Calculated properties

We ran transition-state theory on rev-vdW-DF2//r2SCAN+rVV10 on MoOF4 adsorbed on Si(100)-(2×1):H with one H per dimer atom (1.18 nm² cell) (remark: not checked against measurements; an electron probably moves on adsorption) and found that its log10 of the molecular desorption rate constant in s⁻¹ at 150 °C is 12.7.
We ran transition-state theory on rev-vdW-DF2//r2SCAN+rVV10 on tricarbonyl(trimethylenemethane)ruthenium adsorbed on a full inhibitor layer of butanoic acid (bound by nPrCOOH + NH2* → C4H7O2* + NH3; 4.3 per nm²) on NH2/NH-terminated amorphous Si3N4 (4.3 NH2/nm², 4.3 NH/nm²) (1.16 nm² cell) (remark: not checked against measurements; one patch of a glass that a learned potential made; the slab has a lower form; with estimated vibrations) and found that its log10 of the molecular desorption rate constant in s⁻¹ at 150 °C is 12.8.
We ran transition-state theory on HSE06-D3(BJ)//r2SCAN+rVV10 on tricarbonyl(trimethylenemethane)ruthenium adsorbed on α-cristobalite SiO2(101) surface with 4.9 Cl atoms per nm² (1.63 nm² cell) (remark: not checked against measurements) and found that its log10 of the molecular desorption rate constant in s⁻¹ at 150 °C is 12.6.
We ran transition-state theory on r2SCAN+rVV10 on (2,4-dimethylpentadienyl)(ethylcyclopentadienyl)ruthenium adsorbed on a full inhibitor layer of 3-hexyne (bound by hexyne → C6H9* + ½ H2; 3.2 per nm²), less one molecule per cell, on bare Ru(0001) slab (1.57 nm² cell) (remark: not checked against measurements; with estimated vibrations) and found that its log10 of the molecular desorption rate constant in s⁻¹ at 150 °C is 12.7.